formula; space group; case; method; remark; result
amorphous oxide with a metal composition of In:Ga:Zn = 2:1:1; -; "Zn atom (neighbours O at 1.95, 1.99 and 2.07 Å; H at 1.61 Å; nearest metal Zn at 2.79 Å; 1.61 Å from the defect) at interstitial H (charge -1; as H on metal; nearest metals Zn at 1.6 Å, In at 2.1 Å, Ga at 2.7 Å, Zn at 2.8 Å and In at 3.2 Å)"; r2SCAN; "such values missed their lab check; a learned potential made the glass; usually not the lowest form at this charge"; "⁶⁷Zn quadrupole coupling constant (C_Q) 22.7 MHz; quadrupolar asymmetry 0.18"
Ga-P bond oxidation by H₂O₂ + H₃O⁺ (aqueous, Ga(OH)₂(H₂O)-PH₂ cluster as a model for GaP); -; stepwise oxidation by 1 molar preassociated etchant with 3 added explicit waters; ωB97M-V/C-PCM//B3LYP-D4; "this method missed its lab check; probably too high, as this functional overestimates saddles with a long O-O bond; the metal has fewer neighbors than in many solids, so may react far more easily than its film; the metal may hold too few waters; ωB97M-V's barriers on metals are below measured ones"; "Gibbs free energy barrier at 25 °C (largest rise from the reactants or any preceding minimum) 100.4 kJ/mol; log10 k (Eyring, per bond, k in s⁻¹, 25 °C, 1 M preassociated etchant) -4.8"
OH-terminated α-cristobalite SiO₂(101) with 4.9 single Si-OH groups per nm²; -; "band of the Si-O stretch of OH bonded to Si (mixed with the motion of the slab's own bonds; one mode per cell) at the reacting site after the step O-H* + Ru(EtCp)(dmpd) → O-Ru(EtCp)* + Hdmpd (dmpd = 2,4-dimethylpentadienyl), 1.6 nm² supercell"; PBEsol; "not checked against measurements; the product may have lower forms"; integrated IR absorption intensity per cell, polarised along the surface normal 44 km/mol
bare Ru(0001); -; "dichlorobis(cyclopentadienyl)hafnium adsorbed on a full inhibitor layer of acetylacetone (enol) (bound by Hacac → C5H7O2* + ½ H2; 2.5 per nm²), less one molecule per cell,, 1.57 nm² cell"; rev-vdW-DF2//r²SCAN+rVV10; not checked against measurements; adsorption energy of the intact molecule, negative when bound -0.89 eV
gas-phase reaction Ru(MeCp)2 → Ru(MeCp) + MeCp; -; -; r²SCAN+rVV10//PBE0-D3(BJ); not checked against measurements; reaction enthalpy ΔrH at T = 298 K 570.6 kJ/mol
diamond cubic Si; Fd3̄m; Bi(Si)–Hᵢ center, charge 0, C3v symmetry, local vibrational mode: the 2nd highest of 2, a bend or wag of H across its bond to Si, 2-fold degenerate; r2SCAN; -; proportion of the vibrational mode's kinetic energy localised on the hydrogen of the defect 0.98
[In(C₆H₄O₂)(H₂O)₄]⁺(aq) = [In(C₆H₄O₂)(OH)(H₂O)₃](aq) + H⁺(aq); -; ligand, in any protonation state: catecholate; PBE0-D3(BJ)/SMD//B3LYP-D4 with 12 explicit outer waters; "the same calculation in ωB97M-V/SMD missed its lab check; the method's mean absolute error on like measurements is 2.2 log units"; acid ionization constant (pK_a) at 25 °C 4.0
gaseous AlCpMe2⁺; -; doublet, cation of: (cyclopentadienyl)dimethylaluminium; ωB97X-D3(BJ); -; zero point energy (ZPE) 4.240 eV
electron-induced heterolytic cleavage GaH(OH) → Ga(OH)⁺ + H⁻ in the gas phase; -; -; CCSD(T)//ωB97X-D3(BJ); not checked against measurements; thermochemical onset at 0 K 9.96 eV
gas-phase ligand exchange between ScBr₃ and BH₃ to form ScHBr₂ and BH₂Br; -; -; ωB97M-V//ωB97X-D3(BJ); not checked against measurements; "enthalpy change of the reaction at 298 K 126.6 kJ/mol; reaction Gibbs energy ΔrG at 100 °C and 1 bar 115.0 kJ/mol; reaction Gibbs energy ΔrG at 200 °C and 1 bar 111.3 kJ/mol; reaction Gibbs energy ΔrG at 300 °C and 1 bar 107.3 kJ/mol; reaction Gibbs energy ΔrG at 400 °C and 1 bar 103.2 kJ/mol"
zinc-blende GeSi; -; Fᵢ, Δμi = 0 for all elements, relative to the elemental phases; HSE06; "a lower state may be missing; not checked against measurements"; "energy of defect formation with the Fermi level at the gap centre -1.80 eV; equilibrium charge state for a mid-gap Fermi level -1 e; E_f(q = +1, EF = E_VBM) -1.93 eV; E_f(q = -1, EF = E_VBM) -1.25 eV"
normal Al-O bond near the interface of a-Al₂O₃ on a-In₃GaZn₂O₈; -; 2.8 Å into the amorphous Al2O3 from interface 2, total charge 0, reaction: among the atoms of Al-O + HF, a step that breaks O-Al, Al-O, Al-O and O-H and forms Al-O, Al-O and O-H; r²SCAN+rVV10; "one path at one site in one model; an end point may not be fully relaxed; not checked against measurements"; "EIS − E(site⁰) − E(HF, gas) -0.43 eV; energy of the reaction-path end point relative to the neutral site and HF at infinite separation -0.82 eV"
the aqueous equilibrium [NbOF2(OH)(H2O)2] ⇌ [NbOF2(OH)2(H2O)]⁻ + H⁺; -; -; ωB97M-V/C-PCM//B3LYP-D4 with no outer waters and a literature proton hydration energy; the same calculation in ωB97M-V/SMD missed its lab check; acid ionization constant (pK_a) at 25 °C 2.0
amorphous gallium-zinc oxide (5:1 Ga:Zn); -; "Ga atom (bonded to 4 O; to 5 O without the defect; 2.55 Å from the defect) at interstitial H (charge -1; as H on metal; nearest metals Ga at 1.6 Å, Ga at 2.5 Å, Ga at 2.8 Å, Ga at 3.0 Å and Ga at 3.3 Å)"; LAK on r²SCAN geometries; "such values missed their lab check; a learned potential made the glass; usually not the lowest form at this charge"; ⁷¹Ga C_Q -27.8 MHz
CH₃NCH₂(ads) on HfN(100) with Hf/N termination; -; -; rev-vdW-DF2; the program warned about an electronic state; "minimum adsorbate–surface C–Hf distance 2.36 Å; minimum adsorbate–surface N–Hf distance 2.04 Å; longest C-H bond length in the adsorbate 1.12 Å; longest C-N bond length in the adsorbate 1.47 Å"
thermal ALD cycle Ir(acac)(CO)₂ / purge / O₂ / purge for Ir on Ir(211); -; doses: 10 Pa for 2 s then 100 Pa for 10 s, with 5 s purges, acac: acetylacetonate; a mean-field microkinetic model on rev-vdW-DF2 (worse than guessing on published processes); "this model missed its lab check; every site acts as a step edge in the model; the precursor already loosens a ligand as it lands; the model has no sink for the precursor's carbon, so any that stays limits growth; no sign that the precursor is stable; the precursor may go on decomposing, so the real window may end far lower; the film may be impure; near this end, the outcome rests on a by-product's vapour pressure, which is very unsure; near this end, etching may be this functional's error"; upper temperature limit of the ALD window (scanned from 50 to 400 °C) 375 °C
bare, unpassivated (100) MgO; -; "N atom (bonded to 2 C and Hf, and to Mg of the surface; N-C 1.46 Å, N-Hf 2.07 Å, N-surface Mg 2.42 Å) of intact adsorbed Hf(NMe2)4, coverage 0.71 × 10¹⁴ cm⁻²"; PBEsol ΔSCF on r²SCAN+rVV10 geometries; not checked against measurements; N 1s XPS chemical shift vs. N bonded to 2 C and one Hf in gaseous tetrakis(dimethylamido)hafnium -0.19 eV
amorphous oxide with a metal composition of In:Ga:Zn = 4:2:3; -; O atom (of those within 4 Å) whose 1s level changes most at interstitial H (charge -1); HSE06 on r²SCAN geometries; "such values missed their lab check; a learned potential made the glass; some sites include a lasting rearrangement of the glass; most sites probably have a lower form"; "¹⁷O NMR quadrupolar coupling magnitude abs(C_Q), averaged over 23 sites 3.66 MHz; lowest absolute value of C_Q(¹⁷O) across 23 sites 1.36 MHz; max abs(C_Q) of ¹⁷O over 23 sites 5.91 MHz; 1σ spread in the magnitude of C_Q(¹⁷O) across 23 sites 1.37 MHz"
fluorinated β-Ga₂O₃(010), θ(F) = 11.6 nm⁻²; -; reaction Ga(NMe2)* + F* + HNMe2(g) → Ga(NMe2)2* + HF(g) at a top Ga atom (originally bonded to 3 F and 2 O), surface unit cell of 1.37 nm²; r²SCAN+rVV10; "not checked against measurements; a state may be metastable; the surface is metastable, as it has a lower form"; reaction energy ΔE for taking up the ligand 0.48 eV
oxygen at the coincidence-lattice interface between the (110) face of Mo and the (0001) face of Ti; -; interfacial solute density of one atom per 1.05 nm², 15:14 surface cells in coincidence at 0.4°, titanium layer strained by 1.4% and -0.6%; PBEsol; "the same calculation in r2SCAN missed its lab check; an idealized interface, with no sites tried inside the Ti; the partner has distorted; a lower, rearranged form isn't counted"; solute-induced change in the work of separation per solute atom in the Rice-Wang model, solute on the Mo side after fracture (negative = embrittling) 0.57 eV
the reaction Al(CH3)2Cl2* → Al(CH3)2Cl* + Cl* on Al/Ni-terminated NiAl(110); -; -; RPBE//rev-vdW-DF2; this method puts whole depositions too far uphill; ΔrE for separately adsorbed species 0.25 eV
wurtzite Al0.75Sc0.25N with Y on 8.33% of the cation sites; -; stress-free, one quasi-random Al32Sc12Y4N48 cell; r²SCAN+rVV10; not checked against measurements; "a lattice parameter 3.284 Å; c 5.031 Å"
wurtzite GaN; -; Coᵢ, charge +2, spin 3/2, about C3v symmetry, nucleus: Co with 3 N at 2.04 Å and 6 Ga at 2.32 to 2.58 Å, part of the defect and with the most spin; PBEsol on HSE06 geometries; not checked against measurements; cobalt-59 electric quadrupole coupling constant eQV_zz/h 96.1 MHz
orthorhombic HfO2(100) on amorphous SiO2; -; mean line of the regular O atoms inside the amorphous SiO2 in a stack; r²SCAN ΔSCF on HSE06 geometries; "one small model of the interface; includes this model's interface dipole"; ΔBE(O 1s) vs. the o-HfO₂ interior mean 1.85 eV